formula	symmetry	theory	result
La4Pd3Sn	Pmm2	r2SCAN meta-GGA	colour CIELAB (L*) 75; colour CIELAB (a*) 0.00; colour CIELAB (b*) 5; colour CIELAB (C*) 5
Cs2PbBr3F	Immm	r2SCAN+rVV10	field gradient Vzz (Cs) 2.68 ×10²¹ V/m²; field gradient's asymmetry (Cs) 0.57; quadrupole coupling size (Cs) 0.222 MHz; highest NQR line (Cs) 0.046 MHz; field gradient Vzz (Pb) -4.22 ×10²¹ V/m²; field gradient's asymmetry (Pb) 0.56